Simulation summary

We ran r²SCAN on O2 Sc2 Se1 (space group P-3m1) and found that its Bader volume averaged over Sc sites is 9.2 Å³, its Bader volume averaged over O sites is 13.2 Å³ and its Bader volume averaged over Se sites is 26.8 Å³.
We ran r2SCAN+rVV10 on Pd1 Te5 Y6 (space group C2/m) and found that its Bader volume averaged over Pd sites is 37.5 Å³, its Bader volume averaged over Y sites is 17.0 Å³ and its Bader volume averaged over Te sites is 40.9 Å³.
We ran r²SCAN on Cu1 In1 Mn4 Se8 (space group F-43m) and found that its Bader volume averaged over Cu sites is 15.8 Å³, its Bader volume averaged over In sites is 20.8 Å³, its Bader volume averaged over Mn sites is 11.4 Å³ and its Bader volume averaged over Se sites is 28.6 Å³.
When Bi1 K1 Pb1 Se3 (space group P21/m) is calculated with r2SCAN+rVV10, the Bader volume averaged over K sites is 21.1 Å³, the Bader volume averaged over Pb sites is 27.1 Å³, the Bader volume averaged over Bi sites is 24.0 Å³ and the Bader volume averaged over Se sites is 35.5 Å³.
We ran r²SCAN on Zr2Ti5Co2Ni (space group P4/mbm) and found that its Bader volume averaged over Zr sites is 18.8 Å³, its Bader volume averaged over Ti sites is 12.5 Å³, its Bader volume averaged over Co sites is 20.0 Å³ and its Bader volume averaged over Ni sites is 21.1 Å³.
We ran r²SCAN on Hf2 Pd4 Sb4 Ti1 (space group I-42m) and found that its Bader volume averaged over Hf sites is 14.8 Å³, its Bader volume averaged over Ti sites is 11.5 Å³, its Bader volume averaged over Pd sites is 22.4 Å³ and its Bader volume averaged over Sb sites is 28.1 Å³.
When Fr1 Rb2 Sb1 (space group Fm-3m) is calculated with r2SCAN+rVV10, the Bader volume averaged over Fr sites is 45.1 Å³, the Bader volume averaged over Rb sites is 30.2 Å³ and the Bader volume averaged over Sb sites is 69.7 Å³.
When Ca1 Rh2 Ta1 (space group P4/mmm) is calculated with r²SCAN, the Bader volume averaged over Ca sites is 13.6 Å³, the Bader volume averaged over Ta sites is 13.1 Å³ and the Bader volume averaged over Rh sites is 23.3 Å³.